Computed values

Ag2Al (space group P4/nmm), copper incorporated on the silver sublattice (Cu_Ag) (next to 12 Ag), sublattice concentration 1/16 by MACE-MPA-0 (machine-learned potential) => energy of substitution 0.36 eV
CdZn2S2Se (space group P63mc), (10-10) surface, 10.3 Å film by vdW-DF3-opt2 (remark: doubtful: it includes the strain energy of another functional's geometry) => surface formation energy 0.45 J/m2
Cu2ZnSiSTe3 (space group Cm), cadmium incorporated on the zinc sublattice (Cd_Zn), sublattice concentration 1/4 by HSE06 => computed width of the largest electronic gap close to E_F 1.210 eV, computed ε(lowest unoccupied) − ε(highest occupied) 1.210 eV
Pd2AuSe3 (space group P-3m1) by HISS => density of states within about 0.4 eV of the Fermi energy 0.175 states/eV per atom